Computed values

1. Mg<sub>2</sub>CrAs<sub>2</sub>O<sub>9</sub> (Iba2): PBE+U net moment 0.14 μB per atom
2. CoPdCu (P-3m1), +1.5% biaxial (0001) strain at constant perpendicular cell length: PBEsol net moment 0.67 μB per atom
3. Ni (nickel) (Im-3m): PBE net moment 0.57 μB per atom [experiment: Ni (bcc, Im-3m): saturation moment per atom = 0.52 μB (film, grown on GaAs(100), thickness up to 3.5 nm)]
4. AuCo<sub>4</sub>In<sub>3</sub> (P-6m2), at 7.5 GPa: PBEsol net moment 0.83 μB per atom
5. MoIrSe<sub>2</sub>Te<sub>2</sub> (P2/m): PBE net moment 0.15 μB per atom
6. RuNi2Cu (Cmmm), on the lattice of CoNi2Cu: PBE (remark: doubtful) net moment 0.00 μB per atom
7. Fe<sub>2</sub>Au<sub>3</sub>Ni<sub>3</sub> (Pmmm): PBE net moment 0.99 μB per atom
8. Fe<sub>4</sub>Co<sub>3</sub>Ni (Cmmm), -0.5% biaxial strain parallel to (001): PBEsol net moment 2.07 μB per atom
9. MnSb (manganese monoantimonide) (P6<sub>3</sub>/mmc): PBEsol net moment 1.49 μB per atom [experiment: saturation moment per atom = 1.75 μB (NiAs type, extrapolated to 0 K)]
10. β-manganese(IV) oxide (P4<sub>2</sub>/mnm), -2.4% biaxial strain parallel to (001): HSE06 net moment 0.00 μB per atom
11. FeSi (iron monosilicide) (P2<sub>1</sub>3), with the lattice vectors of RuSi: optB86b-vdW net moment 0.51 μB per atom [experiment: unstrained FeSi (phase not stated): saturation moment per atom = 0.1 μB (5 K, disordered alloy, per Fe atom, magnetisation measurements)]
12. MnPtCu (P3m1): PBEsol (remark: not the ground state) net moment 1.23 μB per atom
13. MnAuP (P-62m): rev-vdW-DF2 net moment 1.29 μB per atom
14. TiIn<sub>3</sub>O<sub>6</sub> (R3): r2SCAN+rVV10 net moment 0.07 μB per atom
15. Bh CoPt (P-6m2): PBEsol net moment 1.11 μB per atom [experiment: CoPt (tetragonal, P4/mmm): saturation moment per atom = 1.18 μB (low temperature)]
16. beta-cobalt metal, at 5 GPa: PBE net moment 1.62 μB per atom [experiment: Co (fcc, Fm-3m) at ambient pressure: saturation moment per atom = 1.7 μB (approximate value)]
17. MnCoPd<sub>3</sub>Ni<sub>3</sub> (Pmm2): PBEsol net moment 1.10 μB per atom
18. BaNi<sub>9</sub>P<sub>5</sub> (P6<sub>3</sub>/mmc): PBE net moment 0.00 μB per atom
19. K<sub>2</sub>CuF<sub>4</sub> (potassium tetrafluorocuprate(II)) (I4/mmm): HSEsol (remark: not the ground state) net moment 0.00 μB per atom
20. LiCr4Mn3O12 (Im-3): PBE+U net moment 1.10 μB per atom
21. CrVS<sub>2</sub>Se<sub>2</sub> (P3m1): r2SCAN+rVV10 net moment 0.16 μB per atom
22. Mn<sub>2</sub>Pt<sub>3</sub>Si<sub>2</sub> (Pbam): PBE net moment 1.14 μB per atom
23. KGd<sub>2</sub>Cu<sub>3</sub>S<sub>5</sub> (Cmcm): PBE+U net moment 1.27 μB per atom
24. GdCuPb (P63/mmc): r2SCAN net moment 2.40 μB per atom
25. TiFe<sub>6</sub>Ge<sub>6</sub> (P6/mmm): PBEsol net moment 0.81 μB per atom
26. TiVO<sub>4</sub> (Cmmm), with the lattice vectors of TiNbO<sub>4</sub>: PBEsol net moment 0.17 μB per atom
27. Fe<sub>3</sub>Co<sub>3</sub>Mg<sub>2</sub>C<sub>2</sub> (P4mm), [110] axis strained uniaxially by +1%: LDA net moment 0.49 μB per atom
28. MnNi<sub>2</sub>Si (Fm-3m): r2SCAN net moment 1.05 μB per atom
29. SrCo<sub>2</sub>Ge<sub>2</sub>O<sub>8</sub> (P1): PBE+U net moment 0.61 μB per atom
30. rutile vanadium(IV) oxide (P4<sub>2</sub>/mnm), [100] axis strained uniaxially by +3%: LDA net moment 0.28 μB per atom
31. LiCaVF<sub>6</sub> (P-31c), with the lattice vectors of LiCaInF<sub>6</sub>: PBE+U net moment 0.22 μB per atom
32. NaEuZn<sub>2</sub> (P4/mmm), at 2 GPa: WC net moment 0.00 μB per atom